Simulation summary

1. AlI2 on Cu(111): optB88-vdW//rev-vdW-DF2 (remark: the same calculation in rev-vdW-DF2 missed its lab check) ΔEf (vs. Al(s), HI(g), H2(g)) -3.50 eV
2. C atom adsorbed on Rh(111) at a CH3C precoverage of 5.0 nm⁻², in-plane cell area 1.01 nm²: optB88-vdW//rev-vdW-DF2 (remark: the same calculation in rev-vdW-DF2 missed its lab check on clean surfaces) E_f (vs. CH4(g), H2(g)) 1.61 eV, change in adsorbate binding energy from the clean surface (positive = weakened, negative = strengthened) 0.14 eV